Computed values

We ran r²SCAN+D3(BJ) on Ba₄BrSbTe₂ (I4/mmm, tetragonal) (remark: doubtful) and found that its ε(0) is 12.6.
When CaZnOS (P63mc) (+1.5% uniaxial strain along [11-20]) is calculated with DFT (PBEsol), the ε(0) is 11.1.
When Cd₂MgSe₅Zn₂ (Imm2, orthorhombic) is calculated with DFT (PBEsol) (remark: doubtful), the ε(0) is 10.1.
When wolframite InTaO4 (P2/c) (+4.5% shear strain between [100] and [010]) is calculated with DFT (PBEsol), the ε(0) is 18.1.
We ran r2SCAN meta-GGA on Cu2SiS3 (Cmc21) (+0.75% biaxial strain in the (010) plane) and found that its ε(0) is 9.7.
When chalcopyrite InLiTe₂ (+1.6% biaxial strain in the (110) plane) is calculated with DFT (PBEsol), the ε(0) is 10.1. Experimentally, unstrained InLiTe2 (tetragonal, I-42d) has a static permittivity of 7.9.
When HRb (P6₃/mmc, hexagonal) is calculated with DFT (PBEsol), the ε(0) is 7.4.
When N₆Zn (C2, monoclinic) (-2.4% biaxial strain in the (001) plane, other dimensions held) is calculated with r2SCAN meta-GGA, the ε(0) is 5.4.
When C (Fd-3m, cubic) (-1.2% uniaxial strain along [111]) is calculated with DFT-LDA, the ε(0) is 5.8. In experiments on unstrained C (diamond, Fd-3m), the static permittivity is 5.6 (293 K).
When BaO₇Te₂Zn (Ama2, orthorhombic) (at 2.5 GPa) is calculated with DFT (PBEsol), the ε(0) is 15.4.
We ran DFT (PBEsol) on CsI₅MgRb₂ (Immm, orthorhombic) and found that its ε(0) is 8.9.
When Ga3AlP2As2 (Pmm2) (at 1 GPa) is calculated with r2SCAN meta-GGA, the ε(0) is 11.5.